cubic MnO(100) deposited on cubic RbF(100) was studied in r²SCAN+rVV10, where its work of separation equals 0.39 J/m², its shortest distance across equals 2.09 Å and its interface dipole equals 1.20 eV.
I41/amd Sn(101) on P21/c ZrO2(110) was studied in r²SCAN+rVV10 with HSE06 band edges (remark: this method failed a lab check: a barrier's change between two metals on one substrate), where its electron barrier equals 1.31 eV and its hole barrier equals 3.90 eV.
the interface between Zr5Si3 and InAs(001) was studied in r2SCAN, where its interface energy equals -0.14 J/m².
tetragonal Zr5Te4(110) deposited on cubic SrSe(100) was studied in r²SCAN+rVV10, where its shortest distance across equals 3.06 Å and its interface dipole equals 0.71 eV.
a film of tetragonal Ga2AsP(100) [zincblende (110)] on tetragonal AlGaAs2(112) [zincblende (110)], fit 2 was studied in HSE06 (remark: not checked against measurements), where its valence offset (film less substrate) equals 0.04 eV and its conduction offset (film less substrate) equals 0.04 eV.
F-43m BeTe(110) on F-43m AlAs(110) was studied in r²SCAN+rVV10 with dielectric-dependent hybrid r²SCAN band edges (remark: this method missed its lab check), where its conduction offset (film less substrate) equals 0.71 eV.
hexagonal La(0001) deposited on monoclinic Ba2ZnO3(001) was studied in r²SCAN+rVV10 (remark: this method failed a lab check: work of separation), where its work of separation equals 1.19 J/m².
Within r²SCAN+rVV10, monoclinic ScAl3N4(010) [wurtzite (11-20)] deposited on hexagonal WS2(0001) is found to have a work of separation of 0.42 J/m², a shortest distance across of 2.92 Å and an interface dipole of -0.14 eV.
Within r²SCAN+rVV10, tetragonal Nb5Te4(110) deposited on cubic TmAu(110) is found to have a work of separation of 1.45 J/m², a shortest distance across of 3.03 Å and a contact potential of 0.29 eV.
Pnma NiGe(101) on R-3m RbLuS2(0001) was studied in r²SCAN+rVV10, where its shortest distance across equals 3.49 Å and its interface dipole equals 3.37 eV.
Within r²SCAN with HSE06 band edges, Ni2Ge on CdS(0001) (remark: this method failed a lab check: a barrier's change between two contacts on one III–V crystal; this method failed a lab check: a barrier's change between two nitrides or other such compounds on Si or Ge) is found to have an electron barrier of 0.27 eV and a hole barrier of 1.89 eV.
the interface between RhGa and AlN(000-1) was studied in r²SCAN with HSE06 band edges (remark: this method failed its lab check), where its electron barrier equals 2.77 eV and its hole barrier equals 2.84 eV.
F-43m CuI(110) on F-43m ZnTe(110) was studied in r²SCAN+rVV10, where its work of separation equals 0.69 J/m², its shortest distance across equals 2.52 Å and its interface dipole equals 0.01 eV.
Within a dielectric-dependent hybrid + SOC, the junction between LaInO3 and BiScO3, coherently strained to (001)-oriented BiScO3 (remark: this method failed a lab check: barrier for electrons) is found to have an electron barrier from the first layer into the second of -0.802 eV.
Within r²SCAN+rVV10, Mg(0001) on KMgF3(110) (cubic perovskite structure) (remark: this method failed a lab check: a work of adhesion's change between two substrates) is found to have a work of separation of 0.61 J/m², a work of adhesion (at most twice the metal's surface energy) of 0.61 J/m² and a contact angle of 95 degrees.
Within HSE06, Ge in place of Si at the interface of NiSi(001) on Si(001) (1.12×10¹⁴ per cm²) (remark: an idealized interface; the same calculation in r2SCAN failed its lab check) is found to have a shift of the electron barrier (doped less clean) of -0.01 eV.